Simulation summary

Al2HfO5 (C2/c, monoclinic)
functional: PBEsol
remark: doubtful
electron band mass: 1.06 m_e

NaOsF6 (R-3)
functional: r²SCAN
remark: doubtful
hole eff. mass (directional harmonic avg.): 5.061 m_e

PbGeSi (C2/m, monoclinic)
functional: PBEsol
elastic Debye temperature θ_D: 232.5 K

HgZnSn2As4 (I-4), on the lattice of HgZnSn2Sb4
functional: HSE06
computed band gap: 0.0 eV